## trigonal PtTaS₃Se (space group P3m1)
rVV10 results
average DOS within approximately ±0.2 eV of the Fermi level: 0.767 states/eV per atom

## rhombohedral ordered AlP₀.₂As₀.₈ (space group R3m)
PET-OMAD-S+D3(BJ) (machine-learned potential) results
remark: without LO-TO splitting
ω_max(Γ): 447 cm^-1

## orthorhombic InScMgSi (space group Pmmm), on the lattice of MgScInAl
DFT-HSE06 results
average DOS within approximately ±0.2 eV of the Fermi level: 0.381 states/eV per atom
Fermi velocity averaged over the Fermi surface: 7.011 10⁵ m/s

## ScAlGe (space group I4/mmm)
DFT-r2SCAN results
ρλ figure of merit for c-axis transport: 15.23 10⁻¹⁶ Ω m²

## rhombohedral Al₅In₂Sb₄As₃ (space group R3m), at 2 GPa
r2SCAN+D4 results
volume per atom: 27.0 A^3/atom

## cubic IrNaTl₂F₆ (space group Fm3̄m)
DFT-PBEsol results
wavenumber of the lowest-lying optical phonon at the Brillouin zone centre (negative if imaginary): 13.61 cm^-1
average high-frequency dielectric constant: 3.309
long-wavelength index of refraction (isotropic average): 1.819
birefringence (ne − no): 0.000

## tetragonal Zn₂Pd₃Mo (space group P4/mmm)
DFT-PBEsol results
average DOS within approximately ±0.2 eV of the Fermi level: 0.505 states/eV per atom
VRH shear modulus G: 82.04 GPa
Young's modulus E in the Hill approximation: 215.8 GPa
elastic tensor component C11: 339.7 GPa
elastic tensor component C12: 92.48 GPa
elastic tensor component C13: 162.8 GPa

## hexagonal Sc₄CdC₂S (space group P6̄m2), on the lattice of MgSc4C2S
optPBE-vdW results
average DOS within approximately ±0.2 eV of the Fermi level: 0.577 states/eV per atom

## cubic CuNb₃ (space group Pm3̄n)
LAK results
average DOS within approximately ±0.2 eV of the Fermi level: 1.308 states/eV per atom

## monoclinic BaHOAt (space group C2/m)
DFT-r2SCAN results
conduction-band effective mass: 0.30 m_0

## hexagonal AlTi₄SiN₂ (space group P6̄m2)
DFT-PBEsol results
elastic tensor component C33: 327.3 GPa
elastic tensor component C44: 147.2 GPa
Voigt-Reuss-Hill Poisson ratio ν_VRH: 0.223
vL (polycrystal): 8.620 km s⁻¹
shear sound speed (polycrystalline): 5.147 km s⁻¹
Debye characteristic temperature from elastic data: 731.9 K

## Sr2MgPbS4 (space group P2/m)
DFT-PBEsol results
theoretical Eg^dir: 2.156 eV